Simulation summary

According to r2SCAN on r2SCAN+rVV10 geometries, a surface Rh atom (bonded to 9 Rh, and to Cl of the adsorbate; level with the adsorbate-free surface's top heavy atom; one of 3 alike) beside the adsorbed product of the step HfCl4 → HfCl3* + Cl* on bare (111)-oriented rhodium surface (adsorption density 1.01 nm⁻²) (remark: the product may have lower forms) has a ground-state Bader charge of Rh of 0.07 e, a Bader charge on core-ionised Rh, counting the hole's positive charge of -0.06 e and a CLS_max − CLS_min for Rh 3d5/2 over like atoms (initial state) of 0.05 eV.

At the r2SCAN+rVV10 level, one Rh atom on free-standing monolayer 1T-PtSe2 with one Pt vacancy (where it lands from above) shows a Bader charge of Rh of 0.26 e, a Hirshfeld spin moment of Rh of 1.06 μ_B, a M$_{tot}$ of 1 μ_B and a r$_{min}$(Rh–Se) of 2.36 Å.